First-principles data

- PdPt3Ge8 [Pm-3m]: r2SCAN meta-GGA (remark: doubtful) reflectance at 589 nm 59.37 %, 589 nm refractive index 3.129, extinction coefficient k at 589 nm 3.709
- YSc2Sb3 [I4/mmm]: r2SCAN meta-GGA B0 67 GPa